| crystal | symmetry | theory | mass density [g/cm3] | energy relative to competing phases [meV per atom] | cohesive energy [eV per atom] | D(E_F) [per eV per atom] |
|---|---|---|---|---|---|---|
| La3Pd4P4 | Immm | r2SCAN | 7.45 | 39 | 5.06 | 0.34 |